{"compound": "SiH₃Cl/C54-TiSi₂(001) adsorption system with a bare substrate", "system": "not dissociated, surface concentration 0.64E14 cm-2", "method": "rev-vdW-DF2", "remark": "not checked against measurements; the thin slab distorts; the surface is metastable, as it has a lower form; at best metastable, as a reacted form is lower in r2SCAN+rVV10", "adsorption energy (negative if bound) [eV]": -1.16}